Calculated properties

orthorhombic ordered HgS$_{0.5}$Se$_{0.5}$ (Pmn2$_1$, orthorhombic) / HSE06+D3(BJ) (remark: doubtful: it includes the strain energy of another functional's geometry) / energy relative to the Pmc21 order: 1.423 meV/atom
monoclinic ordered Mg$_{0.5}$Zn$_{0.5}$O (Cm, monoclinic) / SevenNet-0 (machine-learned potential) / energy relative to the Pmc21 order: -2.576 meV/atom
PbSnS2 (Pmn21) / PET-OMAD-S (machine-learned potential) (remark: doubtful: it includes the strain energy of another functional's geometry) / energy relative to the Pmc21 order: 10.80 meV/atom